Zr3Ge4 (Cmcm, No. 63) ((100) biaxial strain, ε = +2%) was studied in PET-MAD-S 1.6 (machine-learned potential), where its energy difference ΔE with respect to the unstrained lattice equals 9.014 meV atom⁻¹ and its average of the two in-plane principal stresses (tension taken as positive) equals 3.702 GPa. Within rev-vdW-DF2, Zr3HfSe2Te6 (P2/m, No. 10) ((010) biaxial strain, ε = +2.4%) is found to have a calculated energy gap of 0.00 eV. Ti2NbSnS8 (P2/m, No. 10) was studied in r2SCAN+D3(BJ), where its bulk modulus K equals 42 GPa. Within HSE06, Mg2HgZnS4 (Cm) (+1.5% biaxial strain in the (010) plane) is found to have a maximum first-shell Zn–neighbour separation r_max of 2.389 Å and a lattice strain Δd/d0 of the (010) planes of -1.271 %.